First-principles data

Al3GaSc2N6 [C2/m, no. 12], C2/m order with 43% unlike pairs; DFT-PBE; relative energy vs. the C2/m ordering with 57% heteroatomic pairs -26.44 meV/atom